formula  case  functional  remark  Al 2p3/2 CLS relative to the substrate component [eV]
non-crystalline Al2O3 carrying 7.2 OH per nm² of surface  surface Al atom (bonded to 5 O, and to N of the adsorbate; 1.9 Å below the adsorbate-free surface's top heavy atom) beside intact adsorbed BuNH2, coverage = 0.90/nm2  HSE06 ΔSCF on r²SCAN+rVV10 geometries  one small patch, and a learned potential made the glass; the surface is metastable, as it has a lower form  0.59